First-principles data

Within OFR2, the (010) surface of Co6GaAl5 [Cmmm] (12.0 Å film) is found to have a density of states N(E) averaged over approximately EF ± 0.2 eV of 0.517 states/eV per atom.
A Ge dopant on a Ga site (Ge_Ga) in tetragonal Ti-Mo-Ga compound Ti₂MoGa₂ [#127] (sublattice concentration 1/12) was studied in r2SCAN meta-GGA, where its unit cell dimension a equals 6.762 Å, its c lattice constant equals 3.418 Å, its average bond length at the dopant site (9 nearest neighbors) equals 2.615 Å and its lattice volume change on a per-atom basis equals -0.161 %.
Within DFT (PBEsol), the (100) surface of Y2S2Se [Immm] (12.0 Å film) is found to have a specific surface energy of 1.00 J m-2.
Within TM, the neutral Au vacancy (V_Au) in hexagonal yttrium gold copper silicide Y₂AuCuSi₂ [#187] (24-atom simulation cell, with respect to the elemental phases) (remark: doubtful: it includes the strain energy of another functional's geometry) is found to have a formation energy E_f of 1.80 eV.